Calculated properties

With r2SCAN+rVV10, we obtain for PtSi2S6 (P-31m) (temperature: 300) a κL,c(300 K) from DFT (r2SCAN) + phonon BTE of 2.44 W/(m K).
Calculations on Na4Sn2Sb2IBr (R3m, #160) (temperature: 300) with r2SCAN+rVV10 yield a κL,c(300 K) from DFT (r2SCAN) + phonon BTE of 0.58 W/(m K).
With r2SCAN, we obtain for K3Zn7TlSn6Sb10 (R3c, #161) (temperature: 300) a κL,c(300 K) from DFT (r2SCAN) + phonon BTE of 0.31 W/(m K).
With r2SCAN+rVV10, we obtain for lutetium oxyselenide (P-3m1, #164) (temperature: 300) a κL,c(300 K) from DFT (r2SCAN) + phonon BTE of 11.41 W/(m K).
Calculations on Be6Ge2SiO12 (P-1, #2) (temperature: 300) with r2SCAN yield a κL,c(300 K) from DFT (r2SCAN) + phonon BTE of 31.65 W/(m K).
Calculations on tribarium phosphate (R-3m, #166) (temperature: 300) with r2SCAN yield a κL,c(300 K) from DFT (r2SCAN) + phonon BTE of 2.15 W/(m K).
Calculations on chalcopyrite beryllium silicon nitride (I-42d, #122) (temperature: 300, grain: 20) with r2SCAN yield a κL,c(300 K) from DFT (r2SCAN) + phonon BTE of 204.95 W/(m K).
Calculations on Zn2AlPN4 (I-4, #82) (temperature: 300) with r2SCAN yield a κL,c(300 K) from DFT (r2SCAN) + phonon BTE of 45.99 W/(m K).
With r2SCAN, we obtain for Zn3BeSe4 (I-42m) (temperature: 300) a κL,c(300 K) from DFT (r2SCAN) + phonon BTE of 14.66 W/(m K) and a r2SCAN isotope effect P = (κ_pure − κ_nat)/κ_nat on the lattice thermal conductivity at room temperature of 6.7 %.
With r2SCAN, we obtain for K2SnTe5 (I4/mcm) (temperature: 300) a κL,c(300 K) from DFT (r2SCAN) + phonon BTE of 0.90 W/(m K).
Calculations on Na2LiTaNb2O6 (P3m1, #156) (temperature: 300) with r2SCAN yield a κL,c(300 K) from DFT (r2SCAN) + phonon BTE of 3.04 W/(m K).
As measured, AlN (phase not stated) has a thermal conductivity of 209 W/(m K) (ceramic, sintered with 5% Y2O3 + 1.0% C, yttrium aluminate second phase). With r2SCAN, we obtain for rock-salt aluminium nitride (temperature: 300, grain: 20) a κL,c(300 K) from DFT (r2SCAN) + phonon BTE of 75.39 W/(m K).
Calculations on In4AsP3 (I-42m, #121) (temperature: 300) with r2SCAN+rVV10 yield a κL,c(300 K) from DFT (r2SCAN) + phonon BTE of 39.28 W/(m K).
With r2SCAN, we obtain for lanthanum stannate (Fd-3m, #227) (temperature: 300) a κL,c(300 K) from DFT (r2SCAN) + phonon BTE of 7.06 W/(m K).
With r2SCAN+D4, we obtain for silicon(II) sulfide (Cmc21, #36) (temperature: 300) a κL,c(300 K) from DFT (r2SCAN) + phonon BTE of 13.37 W/(m K).
Experiment gives SiC (4H, P63mc) a thermal conductivity of 345 W/(m K) (single crystal, along c, 300 K, semi-insulating). With r2SCAN, we obtain for 2H-SiC (P63mc) (temperature: 300, grain: 20) a κL,c(300 K) from DFT (r2SCAN) + phonon BTE of 428.95 W/(m K).
With r2SCAN, we obtain for aluminum orthovanadate (Cmcm, #63) (temperature: 300) a κL,c(300 K) from DFT (r2SCAN) + phonon BTE of 19.82 W/(m K).
With r2SCAN+rVV10, we obtain for magnesium polonide (F-43m, #216) (temperature: 300) a κL,c(300 K) from DFT (r2SCAN) + phonon BTE of 8.19 W/(m K).
With r2SCAN+rVV10, we obtain for mercury indium selenide (P-42m, #111) (temperature: 300) a κL,c(300 K) from DFT (r2SCAN) + phonon BTE of 1.48 W/(m K).
Calculations on Ca3As2O6 (P21/c, #14) (temperature: 300) with r2SCAN yield a κL,c(300 K) from DFT (r2SCAN) + phonon BTE of 1.29 W/(m K).
Calculations on MgZr4N6 (C2/m, #12) (temperature: 300) with r2SCAN yield a κL,c(300 K) from DFT (r2SCAN) + phonon BTE of 7.24 W/(m K).
With r2SCAN, we obtain for Ba2HgTe3 (Pnma) (temperature: 300) a κL,c(300 K) from DFT (r2SCAN) + phonon BTE of 0.45 W/(m K).
With r2SCAN, we obtain for LiMgAlO3 (Imm2, #44) (temperature: 300) a κL,c(300 K) from DFT (r2SCAN) + phonon BTE of 16.63 W/(m K).
With r2SCAN, we obtain for Y2TaReB8 (Pmc21) (temperature: 300) a κL,c(300 K) from DFT (r2SCAN) + phonon BTE of 32.54 W/(m K).
With r2SCAN+rVV10, we obtain for HgTe6 (C2) (temperature: 300) a κL,c(300 K) from DFT (r2SCAN) + phonon BTE of 1.01 W/(m K).
With r2SCAN, we obtain for yttrium dioxycarbonate (Cmcm, #63) (temperature: 300) a κL,c(300 K) from DFT (r2SCAN) + phonon BTE of 3.83 W/(m K).
Calculations on YOF (Pbca) (temperature: 300) with r2SCAN yield a κL,c(300 K) from DFT (r2SCAN) + phonon BTE of 6.73 W/(m K).
With r2SCAN, we obtain for calcite-type aluminium orthoborate (R-3c, #167) (temperature: 300) a κL,c(300 K) from DFT (r2SCAN) + phonon BTE of 42.54 W/(m K) and a r2SCAN-calculated κph/CLTE at room temperature of 8.36 MW/m.
Calculations on MgAlSbTe (R3m, #160) (temperature: 300) with r2SCAN+rVV10 yield a κL,c(300 K) from DFT (r2SCAN) + phonon BTE of 12.71 W/(m K).
With r2SCAN+rVV10, we obtain for HgCdSe2 (P-4m2) (temperature: 300) a κL,c(300 K) from DFT (r2SCAN) + phonon BTE of 0.53 W/(m K).
With r2SCAN, we obtain for iridium diphosphide (P21/c, #14) (temperature: 300) a κL,c(300 K) from DFT (r2SCAN) + phonon BTE of 52.97 W/(m K).
Calculations on AlC2P (Pmc21, #26) (temperature: 300, grain: 20) with r2SCAN yield a κL,c(300 K) from DFT (r2SCAN) + phonon BTE of 257.19 W/(m K).